{"formula": "β-Si3N4(0001) slab with 6.0 NH2 and 6.0 NH surface sites per nm²", "case": "reaction N-H* + YCp3 → N-Y(C5H5)2* + CpH (first ligand exchange), simulation cell of area 1.50 nm²", "xc": "r2SCAN+rVV10", "H-C distance at the transition state (a bond that the reaction forms) [Å]": 1.24, "Y-N distance at the transition state (a bond that the reaction forms) [Å]": 2.41, "N-H distance at the transition state (a bond that the reaction breaks) [Å]": 1.65, "Y-C distance at the transition state (a bond that the reaction breaks, shortest of 5) [Å]": 2.79, "Y-C distance at the transition state (a bond that the reaction breaks, longest of 5) [Å]": 3.04, "lower bound on the transition state's imaginary frequency [cm-1]": 359}